Computed values

## C40 vanadium disilicide (space group #181), gap: HSE06, wavelength: 365, period: 100, width: 30, height: 150
Meep, on r²SCAN results
wire grid polarizer contrast ratio at 365 nm: 37.5 dB
wire-grid polarizer transmittance at 365 nm: 60 %

## YRe2 (space group P63/mmc)
DFT (r2SCAN) results
V/N: 18.6 Å³ per atom

## Ta3Be2 (space group P4/mbm), (221) surface
DFT (r2SCAN) results
surface formation energy: 3.16 J m⁻²

## hexagonal dysprosium indate (space group #185)
DFT (r2SCAN) results
r2SCAN-BTE phonon thermal conductivity at 300 K, maximised over all directions: 13.46 W m-1 K-1

## rhombohedral Ca3MoO6 (space group #148)
first-order quasi-harmonic phonons in HSE06 (with r²SCAN's k-mesh correction) results
HSE06 equilibrium volume at 300 K with phonon contributions: 13.94 Å³ per atom
fraction of the positive contribution to thermal expansion canceled by modes with negative Grüneisen parameters at 300 K (HSE06): 1 %

## orthorhombic YNiAl4 (space group #63)
DFT (r2SCAN) results
bulk modulus B0: 100 GPa

## CaGa2P2 (space group P63/mmc)
G₀W₀@r²SCAN (with r²SCAN's spin-orbit coupling added) results
computed minimum direct band gap (G0W0+SOC): 1.74 eV
smallest vertical gap minus band gap by single-shot GW including spin-orbit effects: 0.74 eV

## rhombohedral MgSb2Te4 (space group #166)
rev-vdW-DF2 results
density: 5.92 g/cm3
decomposition energy ΔEd (compound minus competing phases): 7 meV per atom

## tetragonal BaTe3O8 (space group #84)
r²SCAN+rVV10 results
V/N: 13.8 Å³ per atom

## hexagonal Ti2Sn (space group #194)
rev-vdW-DF2 results
density: 6.59 g/cm3
decomposition energy ΔEd (compound minus competing phases): 7 meV per atom
D(EF): 0.33 per eV per atom

## cubic silver tetracyanoborate (space group #215)
at 0 K, r²SCAN results
maximum rij^S: 0.41 pm/V
largest clamped electro-optic figure of merit n³r/ε with ε along the field: 0.50 pm/V
clamped Pockels figure of merit n³r maximised over direction: 1.57 pm/V

## rhombohedral Sc2AsS (space group #166)
DFT (r2SCAN) results
bulk modulus B0: 96 GPa

## sulvanite Cu3NbTe4 (space group #215)
r²SCAN+rVV10 results
magnetic moment: 0.00 μB per atom

## hexagonal Zr5Sn3Se (space group #193)
DFT (r2SCAN) results
second-largest principal plasma energy ħω_p as a fraction of the largest: 0.68
fraction of incident solar radiation absorbed by a flat surface: 49 %
luminous transmittance in daylight (200 nm film): 0.00 %
localised surface plasmon Q factor (−ε1/ε2) for 555 nm light: 0.00
R at 555 nm: 44 %
reflectivity difference ΔR between polarisations at λ = 555 nm: 2 points

## tetragonal Sn2MoO6 (101) (space group #136)
DFT (r2SCAN) results
surface formation energy: 0.54 J m⁻²

## ZrPt (space group Pm-3m)
DFT (r2SCAN) results
density: 12.74 g/cm3
decomposition energy ΔEd (compound minus competing phases): 231 meV per atom
E_coh: 6.66 eV/atom
D(EF): 0.94 per eV per atom